Computed values

At the r²SCAN+U level, BiMgFe$_{2}$O$_{6}$ in R3, rhombohedral shows an avg. Bader vol. (Bi) of 15.2 Å3, an avg. Bader vol. (Mg) of 4.9 Å3, an avg. Bader vol. (Fe) of 7.7 Å3 and an avg. Bader vol. (O) of 12.9 Å3. According to r²SCAN, Hf$_{2}$PtP in P2$_{1}$/m, monoclinic has an avg. Bader vol. (Hf) of 13.6 Å3, an avg. Bader vol. (Pt) of 24.4 Å3 and an avg. Bader vol. (P) of 19.6 Å3. According to r²SCAN, Cu$_{3}$Au$_{2}$Zn$_{8}$ in Cmmm, orthorhombic has an avg. Bader vol. (Cu) of 13.4 Å3, an avg. Bader vol. (Au) of 24.2 Å3 and an avg. Bader vol. (Zn) of 14.2 Å3. At the r²SCAN level, Cs$_{3}$Ba$_{2}$CeO$_{6}$ in C2/m, monoclinic shows an avg. Bader vol. (Cs) of 32.8 Å3, an avg. Bader vol. (Ba) of 25.0 Å3, an avg. Bader vol. (Ce) of 16.2 Å3 and an avg. Bader vol. (O) of 16.9 Å3. At the r²SCAN+U level, Na$_{6}$Co(SO$_{4}$)$_{4}$·4H$_{2}$O in P-1, triclinic shows an avg. Bader vol. (Na) of 8.6 Å3, an avg. Bader vol. (Co) of 9.4 Å3, an avg. Bader vol. (H) of 1.7 Å3, an avg. Bader vol. (S) of 3.4 Å3 and an avg. Bader vol. (O) of 16.3 Å3. According to r²SCAN, Nb in Fddd, orthorhombic has an avg. Bader vol. (Nb) of 18.4 Å3. At the r²SCAN level, K$_{5}$TcO$_{4}$Cl$_{2}$ in Amm2, orthorhombic shows an avg. Bader vol. (K) of 20.8 Å3, an avg. Bader vol. (Tc) of 14.0 Å3, an avg. Bader vol. (O) of 20.2 Å3 and an avg. Bader vol. (Cl) of 34.7 Å3. According to r²SCAN, TiRh$_{2}$ in Cmmm, orthorhombic has an avg. Bader vol. (Ti) of 9.3 Å3 and an avg. Bader vol. (Rh) of 16.7 Å3. At the r²SCAN level, LaBi$_{3}$Ti$_{3}$O$_{12}$ in Pc, monoclinic shows an avg. Bader vol. (La) of 16.9 Å3, an avg. Bader vol. (Bi) of 18.1 Å3, an avg. Bader vol. (Ti) of 7.0 Å3 and an avg. Bader vol. (O) of 12.6 Å3. At the r²SCAN level, Ca$_{2}$Pd$_{4}$Sn$_{3}$Ge in P-4m2, tetragonal shows an avg. Bader vol. (Ca) of 15.0 Å3, an avg. Bader vol. (Pd) of 23.5 Å3, an avg. Bader vol. (Sn) of 23.5 Å3 and an avg. Bader vol. (Ge) of 20.8 Å3. At the r²SCAN+rVV10 level, antifluorite K$_{2}$Se shows an avg. Bader vol. (K) of 24.6 Å3 and an avg. Bader vol. (Se) of 55.1 Å3. According to r²SCAN, CsNiH3 in P63/mmc has an avg. Bader vol. (Cs) of 38.0 Å3, an avg. Bader vol. (Ni) of 12.7 Å3 and an avg. Bader vol. (H) of 8.9 Å3. At the r²SCAN level, Hf$_{4}$Fe$_{7}$Ge$_{6}$ in Im-3m, cubic shows an avg. Bader vol. (Hf) of 13.5 Å3, an avg. Bader vol. (Fe) of 12.9 Å3 and an avg. Bader vol. (Ge) of 17.5 Å3. According to r²SCAN+rVV10, C$_{6}$H$_{3}$KN$_{8}$O$_{9}$ in P-1, triclinic has an avg. Bader vol. (K) of 19.6 Å3, an avg. Bader vol. (C) of 7.9 Å3, an avg. Bader vol. (O) of 15.8 Å3, an avg. Bader vol. (N) of 9.9 Å3 and an avg. Bader vol. (H) of 2.2 Å3. According to r²SCAN+rVV10, BaCaBr$_{4}$ in P2/c, monoclinic has an avg. Bader vol. (Ba) of 27.3 Å3, an avg. Bader vol. (Ca) of 14.2 Å3 and an avg. Bader vol. (Br) of 40.9 Å3. At the r²SCAN level, La2PdZn5 in Cmcm shows an avg. Bader vol. (La) of 22.8 Å3, an avg. Bader vol. (Pd) of 26.8 Å3 and an avg. Bader vol. (Zn) of 18.1 Å3. At the r²SCAN+rVV10 level, RbLaSiTe$_{4}$ in P2$_{1}$/m, monoclinic shows an avg. Bader vol. (Rb) of 30.0 Å3, an avg. Bader vol. (La) of 24.0 Å3, an avg. Bader vol. (Si) of 14.8 Å3 and an avg. Bader vol. (Te) of 46.7 Å3. At the r²SCAN level, CaYNi in Cmcm, orthorhombic shows an avg. Bader vol. (Ca) of 22.7 Å3, an avg. Bader vol. (Y) of 33.1 Å3 and an avg. Bader vol. (Ni) of 25.9 Å3. According to r²SCAN+rVV10, PTeCl$_{9}$ in Ima2, orthorhombic has an avg. Bader vol. (P) of 5.9 Å3, an avg. Bader vol. (Te) of 17.5 Å3 and an avg. Bader vol. (Cl) of 30.9 Å3. According to r²SCAN+rVV10, La$_{6}$Au$_{2}$PN in P2$_{1}$/c, monoclinic has an avg. Bader vol. (La) of 26.2 Å3, an avg. Bader vol. (Au) of 39.0 Å3, an avg. Bader vol. (P) of 29.3 Å3 and an avg. Bader vol. (N) of 16.0 Å3. According to r²SCAN+rVV10, In$_{2}$GaBr$_{3}$ in Immm, orthorhombic has an avg. Bader vol. (In) of 31.0 Å3, an avg. Bader vol. (Ga) of 24.5 Å3 and an avg. Bader vol. (Br) of 37.7 Å3. At the r²SCAN level, Sc2Pd5Al in Pbam shows an avg. Bader vol. (Sc) of 9.8 Å3, an avg. Bader vol. (Pd) of 19.8 Å3 and an avg. Bader vol. (Al) of 7.7 Å3. According to r²SCAN+rVV10, BaSeS in Cccm, orthorhombic has an avg. Bader vol. (Ba) of 27.5 Å3, an avg. Bader vol. (Se) of 35.1 Å3 and an avg. Bader vol. (S) of 29.0 Å3. According to r²SCAN, LaY$_{6}$Al$_{2}$ in C2/m, monoclinic has an avg. Bader vol. (La) of 30.0 Å3, an avg. Bader vol. (Y) of 27.2 Å3 and an avg. Bader vol. (Al) of 38.3 Å3. According to r²SCAN, Zr$_{5}$InSn$_{3}$ in P6$_{3}$/mcm, hexagonal has an avg. Bader vol. (Zr) of 17.4 Å3, an avg. Bader vol. (In) of 23.9 Å3 and an avg. Bader vol. (Sn) of 29.7 Å3. At the r²SCAN+U level, CrCl$_{2}$ in Pnnm, orthorhombic shows an avg. Bader vol. (Cr) of 12.2 Å3 and an avg. Bader vol. (Cl) of 29.0 Å3. At the r²SCAN+rVV10 level, In$_{3}$Te in P6$_{3}$/mmc, hexagonal shows an avg. Bader vol. (In) of 26.4 Å3 and an avg. Bader vol. (Te) of 35.4 Å3. According to r²SCAN+rVV10, Rb$_{3}$IBrF in C2/m, monoclinic has an avg. Bader vol. (Rb) of 28.8 Å3, an avg. Bader vol. (I) of 61.2 Å3, an avg. Bader vol. (Br) of 47.7 Å3 and an avg. Bader vol. (F) of 20.7 Å3. At the r²SCAN level, Nb5Mn4P4 in I4/m shows an avg. Bader vol. (Nb) of 14.2 Å3, an avg. Bader vol. (Mn) of 10.7 Å3 and an avg. Bader vol. (P) of 16.4 Å3. According to r²SCAN, Mn$_{2}$Fe$_{5}$AlB$_{2}$ in P4/mbm, tetragonal has an avg. Bader vol. (Mn) of 10.6 Å3, an avg. Bader vol. (Fe) of 12.3 Å3, an avg. Bader vol. (Al) of 5.6 Å3 and an avg. Bader vol. (B) of 7.9 Å3. At the r²SCAN level, BaSn$_{3}$Ge in Cm, monoclinic shows an avg. Bader vol. (Ba) of 29.9 Å3, an avg. Bader vol. (Sn) of 32.1 Å3 and an avg. Bader vol. (Ge) of 26.7 Å3. According to r²SCAN, Hf$_{2}$Ga$_{5}$ in P4/mbm, tetragonal has an avg. Bader vol. (Hf) of 15.1 Å3 and an avg. Bader vol. (Ga) of 19.6 Å3.